Relaxed structures from a DFT study of these cases:
- a 2-atom Ti cluster on monolayer MoSe2
- a single Ti adatom on monolayer MoSe2
- a 3-atom Ti cluster on monolayer MoSe2
- a 4-atom Ti cluster on monolayer MoSe2
- a 5-atom Ti cluster on monolayer MoSe2
- a 6-atom Ti cluster on monolayer MoSe2

They can include metastable forms and reference structures, such as a clean host or a free molecule. Learned potentials proposed many of the starting structures, and made any amorphous part.

A slab (Mo16Se32Ti6, net moment 6 μB), relaxed in r2SCAN+rVV10:
54
Lattice="13.2152 0 0 6.6076 11.4447 0 0 0 21.8" pbc="T T F"
Se 3.305 3.805 1.916
Se 4.963 6.681 1.919
Se 14.861 6.683 1.914
Se 9.909 9.536 1.887
Se 1.624 0.947 1.991
Se 4.985 0.945 1.991
Se 6.644 3.792 1.981
Se 13.181 3.794 1.975
Se 8.277 6.651 1.988
Se 11.543 6.656 1.988
Se 6.594 9.565 1.989
Se 13.222 9.567 1.99
Se 16.518 9.58 1.981
Se 8.263 0.956 2.08
Se 11.568 0.953 2.086
Se 9.913 3.819 2.086
Mo 8.286 8.599 3.543
Mo 11.531 8.6 3.545
Mo 9.909 11.407 3.545
Mo 4.941 2.905 3.61
Mo 14.879 2.91 3.608
Mo 6.563 5.709 3.611
Mo 13.263 5.709 3.604
Mo 16.516 5.721 3.57
Mo 14.897 8.549 3.608
Mo 18.137 8.552 3.612
Mo 8.228 2.878 3.721
Mo 11.598 2.881 3.718
Mo 9.911 5.761 3.687
Mo 6.642 11.424 3.688
Mo 13.193 11.432 3.686
Mo 16.518 11.409 3.722
Se 9.907 9.535 5.207
Se 6.553 3.843 5.317
Se 13.27 3.849 5.311
Se 3.304 3.866 5.26
Se 4.909 6.648 5.258
Se 14.909 6.651 5.259
Se 16.514 9.475 5.317
Se 8.233 0.939 5.399
Se 11.596 0.935 5.394
Se 1.714 1.103 5.434
Se 4.896 1.092 5.429
Se 9.912 3.853 5.394
Se 8.104 6.657 5.43
Se 11.723 6.656 5.428
Se 6.513 9.411 5.433
Se 13.306 9.416 5.428
Ti 9.914 6.073 6.91
Ti 8.427 8.677 6.866
Ti 11.395 8.67 6.853
Ti 6.908 11.273 6.909
Ti 9.905 11.257 6.854
Ti 12.933 11.28 6.913

A slab (Mo16Se32Ti6, net moment 2 μB), relaxed in r2SCAN+rVV10:
54
Lattice="13.2152 0 0 6.6076 11.4447 0 0 0 21.8" pbc="T T F"
Se 9.911 3.83 1.913
Se 8.25 6.681 1.937
Se 11.572 6.683 1.938
Se 8.221 0.956 1.989
Se 11.604 0.955 1.987
Se 3.304 3.772 2.022
Se 6.558 3.825 1.975
Se 13.266 3.823 1.974
Se 4.94 6.679 1.988
Se 14.883 6.678 1.989
Se 16.52 9.527 1.969
Se 6.629 9.557 1.998
Se 9.912 9.57 1.99
Se 13.193 9.556 1.995
Se 1.645 0.923 2.087
Se 4.968 0.922 2.093
Mo 9.913 0.012 3.575
Mo 8.252 2.929 3.583
Mo 11.569 2.926 3.583
Mo 6.626 5.742 3.625
Mo 9.911 5.731 3.589
Mo 13.198 5.741 3.623
Mo 4.993 8.595 3.61
Mo 8.289 8.556 3.622
Mo 11.535 8.56 3.624
Mo 14.826 8.6 3.611
Mo 4.96 2.875 3.698
Mo 14.86 2.866 3.699
Mo 3.306 5.685 3.657
Mo 9.909 11.396 3.727
Mo 13.258 11.388 3.708
Mo 19.787 11.398 3.704
Se 16.517 9.533 5.242
Se 11.533 1.101 5.348
Se 6.637 3.855 5.301
Se 9.91 3.856 5.25
Se 13.185 3.853 5.298
Se 4.949 6.668 5.317
Se 8.286 6.653 5.279
Se 11.538 6.653 5.277
Se 14.873 6.667 5.315
Se 9.91 9.475 5.334
Se 1.613 0.933 5.388
Se 4.998 0.933 5.383
Se 8.293 1.101 5.352
Se 3.301 3.81 5.357
Se 6.725 9.413 5.5
Se 13.095 9.416 5.51
Ti 16.524 11.383 6.83
Ti 14.995 8.775 6.971
Ti 18.046 8.778 6.964
Ti 13.782 11.171 7.082
Ti 19.266 11.173 7.071
Ti 16.491 9.925 8.799

A slab (Mo16Se32Ti6, net moment 4 μB), relaxed in r2SCAN+rVV10:
54
Lattice="13.2152 0 0 6.6076 11.4447 0 0 0 21.8" pbc="T T F"
Se 8.249 6.685 1.942
Se 8.264 0.938 1.98
Se 1.658 0.972 1.99
Se 4.936 0.958 1.977
Se 11.599 0.969 1.988
Se 3.272 3.806 2.027
Se 6.597 3.819 1.98
Se 9.954 3.824 1.993
Se 4.929 6.679 1.984
Se 11.592 6.691 1.986
Se 14.854 6.651 2.011
Se 6.606 9.534 1.955
Se 9.915 9.544 1.955
Se 13.224 9.533 1.989
Se 16.515 9.54 2.002
Se 13.177 3.782 2.086
Mo 9.977 0.027 3.612
Mo 4.959 2.838 3.637
Mo 8.281 2.879 3.589
Mo 6.606 5.755 3.616
Mo 9.903 5.785 3.608
Mo 4.979 8.591 3.637
Mo 8.265 8.588 3.615
Mo 11.543 8.611 3.638
Mo 6.642 11.419 3.631
Mo 9.899 11.426 3.633
Mo 13.171 11.442 3.618
Mo 1.647 2.819 3.7
Mo 11.494 2.792 3.704
Mo 13.197 5.737 3.69
Mo 16.51 5.727 3.674
Mo 14.86 8.557 3.656
Se 8.282 0.943 5.244
Se 1.668 0.906 5.326
Se 3.319 3.808 5.327
Se 6.594 3.837 5.326
Se 4.971 6.69 5.303
Se 8.247 6.706 5.281
Se 11.536 6.717 5.304
Se 14.864 6.669 5.34
Se 6.636 9.512 5.293
Se 9.896 9.536 5.3
Se 13.217 9.525 5.324
Se 16.516 9.531 5.318
Se 4.915 0.961 5.44
Se 13.167 3.793 5.368
Se 9.881 3.986 5.392
Se 11.724 0.818 5.541
Ti 8.326 2.735 6.861
Ti 6.782 0.197 6.971
Ti 9.804 0.174 6.964
Ti 11.107 2.63 7.031
Ti 5.766 2.453 7.487
Ti 8.315 1.3 8.872

A slab (Mo16Se32Ti6, net moment 6 μB), relaxed in r2SCAN+rVV10:
54
Lattice="13.2152 0 0 6.6076 11.4447 0 0 0 21.8" pbc="T T F"
Se 11.562 0.953 1.879
Se 11.564 6.667 1.913
Se 9.904 9.542 1.913
Se 13.224 9.542 1.913
Se 1.659 0.983 1.991
Se 4.955 0.999 1.979
Se 8.25 0.982 1.988
Se 9.882 3.809 1.988
Se 13.244 3.807 1.992
Se 8.221 6.654 1.979
Se 14.906 6.653 1.979
Se 6.588 9.515 1.987
Se 16.539 9.515 1.987
Se 3.302 3.814 2.085
Se 6.61 3.814 2.085
Se 4.956 6.678 2.085
Mo 9.946 0.02 3.54
Mo 13.177 0.019 3.541
Mo 11.561 2.819 3.541
Mo 9.926 5.768 3.607
Mo 13.201 5.768 3.608
Mo 8.306 8.573 3.607
Mo 11.563 8.584 3.566
Mo 14.822 8.572 3.607
Mo 9.944 11.41 3.608
Mo 13.183 11.411 3.607
Mo 4.956 2.824 3.721
Mo 8.293 2.842 3.685
Mo 14.836 2.843 3.689
Mo 6.64 5.741 3.721
Mo 16.486 5.741 3.722
Mo 18.171 8.623 3.685
Se 11.563 0.954 5.214
Se 4.956 0.892 5.318
Se 8.313 6.707 5.317
Se 11.563 6.73 5.258
Se 14.814 6.707 5.318
Se 9.958 9.51 5.258
Se 13.169 9.511 5.257
Se 1.75 0.824 5.438
Se 8.162 0.825 5.433
Se 3.271 3.796 5.4
Se 6.643 3.795 5.398
Se 9.974 3.965 5.433
Se 13.152 3.965 5.438
Se 4.956 6.717 5.397
Se 6.769 9.517 5.432
Se 16.359 9.517 5.432
Ti 10.069 0.09 6.857
Ti 13.055 0.083 6.856
Ti 8.556 2.691 6.906
Ti 11.556 2.681 6.856
Ti 14.579 2.695 6.904
Ti 18.171 8.926 6.907

A slab (Mo16Se32Ti6, net moment 4 μB), relaxed in r2SCAN+rVV10:
54
Lattice="13.2152 0 0 6.6076 11.4447 0 0 0 21.8" pbc="T T F"
Se 1.654 0.954 2.007
Se 4.945 0.96 2.02
Se 8.239 0.952 2.014
Se 11.575 0.966 1.98
Se 3.305 3.813 2.007
Se 6.598 3.815 1.988
Se 9.922 3.816 1.97
Se 13.215 3.815 2.004
Se 4.958 6.649 1.977
Se 8.257 6.677 1.983
Se 11.568 6.665 1.969
Se 14.863 6.66 1.98
Se 6.632 9.549 1.977
Se 9.906 9.545 1.987
Se 16.538 9.527 1.996
Se 13.206 9.557 2.013
Mo 9.935 0.023 3.623
Mo 8.27 2.904 3.637
Mo 6.614 5.718 3.65
Mo 9.918 5.719 3.635
Mo 5.019 8.547 3.608
Mo 8.267 8.581 3.649
Mo 11.531 8.553 3.635
Mo 14.86 8.552 3.623
Mo 6.58 0.017 3.661
Mo 13.201 0.003 3.651
Mo 4.962 2.873 3.672
Mo 11.549 2.866 3.654
Mo 14.865 2.863 3.662
Mo 13.204 5.733 3.654
Mo 16.509 5.733 3.651
Mo 9.904 11.432 3.671
Se 1.639 0.955 5.314
Se 3.296 3.825 5.314
Se 6.623 3.826 5.316
Se 9.915 3.838 5.311
Se 13.205 3.821 5.309
Se 4.958 6.639 5.336
Se 8.268 6.671 5.3
Se 11.545 6.662 5.31
Se 9.91 9.518 5.315
Se 16.528 9.533 5.263
Se 6.64 9.553 5.336
Se 4.921 0.973 5.377
Se 11.57 0.958 5.352
Se 8.319 1.063 5.415
Se 14.867 6.669 5.352
Se 13.151 9.432 5.408
Ti 13.375 11.351 6.913
Ti 18.013 8.675 7.003
Ti 15.006 8.842 7.1
Ti 16.363 11.193 7.102
Ti 16.792 9.377 9.01
Ti 14.737 10.562 9.102

A slab (Mo16Se32Ti6, net moment 2 μB), relaxed in r2SCAN+rVV10:
54
Lattice="13.2152 0 0 6.6076 11.4447 0 0 0 21.8" pbc="T T F"
Se 1.653 0.944 1.957
Se 8.265 0.939 1.981
Se 11.569 0.95 1.986
Se 4.966 0.96 1.973
Se 3.313 3.822 1.98
Se 6.598 3.827 1.981
Se 9.906 3.812 2.021
Se 13.226 3.824 2.014
Se 4.947 6.674 1.999
Se 8.259 6.683 1.986
Se 11.577 6.68 2.014
Se 14.844 6.662 2.039
Se 6.606 9.536 1.991
Se 9.903 9.543 1.957
Se 13.226 9.542 1.98
Se 16.513 9.531 1.999
Mo 0.02 0.009 3.641
Mo 3.304 0 3.624
Mo 9.92 0.004 3.647
Mo 1.692 2.825 3.628
Mo 8.205 2.83 3.628
Mo 11.59 2.84 3.638
Mo 4.953 2.86 3.645
Mo 6.615 5.728 3.647
Mo 9.905 5.756 3.638
Mo 8.277 8.597 3.641
Mo 11.552 8.636 3.627
Mo 13.213 11.443 3.645
Mo 3.31 5.702 3.665
Mo 13.182 5.703 3.67
Mo 4.956 8.584 3.653
Mo 14.853 8.599 3.665
Se 1.676 0.934 5.301
Se 8.262 0.909 5.331
Se 4.95 0.95 5.294
Se 3.309 3.794 5.31
Se 6.57 3.839 5.332
Se 9.902 3.81 5.313
Se 4.958 6.68 5.309
Se 6.619 9.544 5.297
Se 16.523 9.537 5.309
Se 9.906 9.568 5.3
Se 13.2 9.552 5.31
Se 11.571 0.93 5.351
Se 8.243 6.695 5.351
Se 14.872 6.679 5.356
Se 13.313 3.674 5.457
Se 11.49 6.831 5.456
Ti 13.048 5.626 6.896
Ti 8.352 2.915 6.995
Ti 11.434 3.031 7.034
Ti 9.995 5.525 7.035
Ti 9.672 3.676 9.007
Ti 11.679 4.835 9.007

A slab (Mo16Se32Ti6, net moment 6 μB), relaxed in r2SCAN+rVV10:
54
Lattice="13.2152 0 0 6.6076 11.4447 0 0 0 21.8" pbc="T T F"
Se 13.177 3.848 1.836
Se 1.657 0.848 1.879
Se 8.275 0.911 1.943
Se 11.573 0.93 1.948
Se 3.302 3.784 1.89
Se 9.939 3.809 1.901
Se 8.294 6.711 1.907
Se 11.552 6.712 1.909
Se 14.85 6.698 1.914
Se 16.524 9.536 1.945
Se 4.96 1.001 2.005
Se 6.613 3.804 1.952
Se 4.938 6.629 1.967
Se 6.61 9.521 1.952
Se 9.922 9.565 1.969
Se 13.213 9.579 1.975
Mo 14.821 2.801 3.423
Mo 13.2 5.731 3.54
Mo 3.305 0.031 3.622
Mo 6.625 0.046 3.642
Mo 8.323 2.814 3.556
Mo 4.898 2.933 3.634
Mo 11.601 2.862 3.565
Mo 16.403 5.62 3.574
Mo 6.703 5.726 3.554
Mo 9.923 5.716 3.564
Mo 8.266 8.588 3.613
Mo 11.565 8.592 3.61
Mo 14.881 8.597 3.607
Mo 18.161 8.605 3.597
Mo 6.605 11.433 3.61
Mo 16.537 11.429 3.626
Se 4.911 6.582 5.113
Se 9.959 3.804 5.223
Se 13.305 3.835 5.204
Se 11.566 6.658 5.226
Se 1.66 1 5.257
Se 8.292 0.966 5.283
Se 11.581 0.977 5.258
Se 6.73 3.803 5.258
Se 8.332 6.702 5.285
Se 14.804 6.665 5.254
Se 6.608 9.508 5.314
Se 16.515 9.5 5.316
Se 9.927 9.559 5.263
Se 13.213 9.558 5.267
Se 4.905 1.085 5.367
Ti 2.782 3.388 5.695
Ti 3.343 5.693 6.765
Ti 4.961 3.375 6.879
Ti 6.45 5.782 6.857
Ti 4.928 8.024 7.158
Se 3.002 3.798 8.42
Ti 4.888 5.734 8.775

A slab (Mo16Se32Ti6, net moment 6 μB), relaxed in PBEsol:
54
Lattice="13.0708 0 0 6.5354 11.3196 0 0 0 21.5617" pbc="T T F"
Se 11.437 0.943 1.846
Se 1.65 0.977 1.94
Se 4.901 0.996 1.934
Se 8.152 0.976 1.938
Se 9.766 3.771 1.938
Se 13.108 3.771 1.94
Se 8.123 6.577 1.934
Se 11.437 6.596 1.863
Se 14.75 6.577 1.934
Se 6.515 9.402 1.938
Se 9.797 9.437 1.864
Se 13.077 9.437 1.864
Se 16.358 9.402 1.938
Se 3.268 3.773 2.047
Se 6.535 3.773 2.047
Se 4.902 6.603 2.047
Mo 9.821 0.01 3.509
Mo 13.052 0.01 3.509
Mo 11.437 2.808 3.509
Mo 11.437 8.49 3.527
Mo 9.817 5.705 3.566
Mo 13.057 5.705 3.567
Mo 8.215 8.479 3.566
Mo 14.659 8.479 3.566
Mo 9.835 11.285 3.567
Mo 13.039 11.286 3.566
Mo 4.902 2.797 3.69
Mo 8.204 2.81 3.651
Mo 14.671 2.811 3.652
Mo 6.564 5.676 3.69
Mo 16.31 5.676 3.69
Mo 17.972 8.53 3.651
Se 11.437 0.943 5.163
Se 11.437 6.656 5.231
Se 9.848 9.407 5.231
Se 13.025 9.407 5.231
Se 4.902 0.88 5.292
Se 8.225 6.635 5.292
Se 14.649 6.635 5.292
Se 1.732 0.814 5.377
Se 8.071 0.815 5.374
Se 3.222 3.747 5.385
Se 6.582 3.746 5.384
Se 9.865 3.923 5.374
Se 13.008 3.923 5.377
Se 4.902 6.657 5.384
Se 6.696 9.412 5.373
Se 16.178 9.413 5.374
Ti 9.95 0.084 6.806
Ti 12.922 0.081 6.805
Ti 8.497 2.641 6.848
Ti 14.383 2.644 6.846
Ti 11.433 2.661 6.805
Ti 17.972 8.869 6.848

A slab (Mo16Se32Ti6, net moment 6 μB), relaxed in rev-vdW-DF2:
54
Lattice="13.2148 0 0 6.6074 11.4444 0 0 0 21.7994" pbc="T T F"
Se 11.562 0.954 1.879
Se 11.563 6.67 1.896
Se 9.907 9.54 1.896
Se 13.219 9.54 1.897
Se 1.668 0.983 1.971
Se 4.955 1.002 1.966
Se 8.243 0.983 1.97
Se 9.878 3.814 1.97
Se 13.248 3.814 1.972
Se 8.217 6.652 1.966
Se 14.908 6.652 1.966
Se 6.591 9.508 1.97
Se 16.535 9.508 1.97
Se 3.304 3.815 2.075
Se 6.608 3.815 2.076
Se 4.956 6.676 2.076
Mo 13.197 0.009 3.55
Mo 9.927 0.009 3.55
Mo 11.562 2.841 3.551
Mo 9.927 5.769 3.607
Mo 13.199 5.769 3.608
Mo 8.308 8.573 3.607
Mo 11.563 8.583 3.571
Mo 14.818 8.573 3.607
Mo 9.945 11.407 3.608
Mo 13.182 11.408 3.607
Mo 4.955 2.827 3.728
Mo 8.294 2.841 3.691
Mo 14.834 2.842 3.691
Mo 6.637 5.739 3.729
Mo 16.489 5.739 3.729
Mo 18.171 8.624 3.69
Se 11.563 0.954 5.206
Se 4.956 0.891 5.34
Se 8.314 6.707 5.339
Se 11.563 6.729 5.282
Se 14.812 6.707 5.34
Se 9.958 9.51 5.282
Se 13.168 9.51 5.281
Se 1.743 0.831 5.424
Se 8.168 0.831 5.422
Se 3.261 3.79 5.428
Se 6.651 3.789 5.427
Se 9.971 3.955 5.422
Se 13.155 3.955 5.424
Se 4.955 6.728 5.427
Se 6.759 9.519 5.422
Se 16.366 9.519 5.422
Ti 10.075 0.094 6.875
Ti 13.049 0.092 6.876
Ti 14.498 2.649 6.949
Ti 11.559 2.672 6.875
Ti 8.637 2.643 6.953
Ti 18.17 9.021 6.953

A slab (Mo16Se32Ti6, net moment 2 μB), relaxed in PBEsol:
54
Lattice="13.0708 0 0 6.5354 11.3196 0 0 0 21.5617" pbc="T T F"
Se 1.635 0.942 1.912
Se 8.168 0.925 1.923
Se 4.916 0.952 1.919
Se 11.437 0.955 1.944
Se 3.277 3.778 1.935
Se 6.519 3.782 1.923
Se 4.875 6.599 1.949
Se 8.18 6.597 1.944
Se 6.524 9.427 1.934
Se 9.802 9.435 1.912
Se 13.079 9.438 1.935
Se 16.322 9.412 1.949
Se 9.8 3.771 1.96
Se 13.099 3.807 1.959
Se 11.481 6.611 1.959
Se 14.636 6.564 2.045
Mo 0.018 0.005 3.59
Mo 3.277 0.005 3.576
Mo 6.533 0.002 3.605
Mo 1.675 2.811 3.594
Mo 4.902 2.827 3.605
Mo 8.11 2.796 3.573
Mo 11.485 2.862 3.581
Mo 3.273 5.618 3.632
Mo 6.527 5.656 3.596
Mo 9.855 5.686 3.581
Mo 8.182 8.503 3.59
Mo 11.441 8.535 3.594
Mo 14.671 8.515 3.632
Mo 17.966 8.486 3.61
Mo 16.33 11.314 3.596
Mo 12.968 5.601 3.693
Se 9.797 3.77 5.227
Se 1.658 0.916 5.256
Se 4.898 0.941 5.262
Se 8.181 0.907 5.301
Se 11.434 0.941 5.27
Se 3.28 3.747 5.292
Se 6.51 3.802 5.301
Se 4.902 6.604 5.277
Se 8.166 6.602 5.27
Se 14.678 6.588 5.321
Se 6.544 9.438 5.257
Se 16.339 9.433 5.277
Se 9.791 9.468 5.256
Se 13.055 9.457 5.292
Se 13.238 3.595 5.503
Se 11.367 6.837 5.503
Ti 12.844 5.529 6.821
Ti 8.313 2.913 6.934
Ti 11.3 3.002 6.949
Ti 9.884 5.455 6.95
Ti 9.555 3.63 8.884
Ti 11.524 4.766 8.922

A slab (Mo16Se32Ti6, net moment 2 μB), relaxed in rev-vdW-DF2:
54
Lattice="13.2148 0 0 6.6074 11.4444 0 0 0 21.7994" pbc="T T F"
Se 1.652 0.951 1.944
Se 4.97 0.962 1.949
Se 9.909 9.539 1.944
Se 8.26 0.933 1.953
Se 11.564 0.964 1.977
Se 3.313 3.821 1.965
Se 6.59 3.826 1.953
Se 9.909 3.813 1.983
Se 13.245 3.843 1.985
Se 4.93 6.673 1.982
Se 8.269 6.672 1.977
Se 11.602 6.688 1.985
Se 6.596 9.53 1.968
Se 13.225 9.543 1.965
Se 16.503 9.516 1.982
Se 14.801 6.638 2.077
Mo 0.018 0.004 3.633
Mo 3.314 0.006 3.616
Mo 6.605 0.002 3.643
Mo 1.696 2.841 3.632
Mo 8.199 2.827 3.606
Mo 4.956 2.858 3.644
Mo 11.611 2.898 3.619
Mo 6.598 5.718 3.639
Mo 9.968 5.746 3.619
Mo 8.272 8.598 3.633
Mo 11.568 8.631 3.632
Mo 16.51 11.438 3.638
Mo 3.311 5.68 3.673
Mo 13.104 5.658 3.726
Mo 14.834 8.61 3.673
Mo 18.163 8.579 3.653
Se 1.679 0.926 5.305
Se 8.268 0.921 5.349
Se 4.952 0.952 5.311
Se 11.561 0.955 5.32
Se 3.32 3.788 5.34
Se 6.583 3.839 5.349
Se 9.904 3.811 5.282
Se 4.956 6.676 5.33
Se 8.26 6.674 5.32
Se 6.615 9.542 5.31
Se 16.518 9.537 5.33
Se 9.901 9.574 5.305
Se 13.2 9.564 5.34
Se 14.835 6.658 5.37
Se 13.374 3.641 5.55
Se 11.492 6.9 5.55
Ti 12.975 5.583 6.893
Ti 8.417 2.952 7.019
Ti 11.423 3.057 7.033
Ti 10.011 5.503 7.033
Ti 9.667 3.673 8.974
Ti 11.668 4.829 9.014
